1. Sc2GeS4 (R-3m): DFT-LDA (remark: without LO-TO splitting) top zone-centre optical mode 380 cm-1
2. RuPt3 (Cmmm): BEEF-vdW (remark: without LO-TO splitting) top zone-centre optical mode 191 cm-1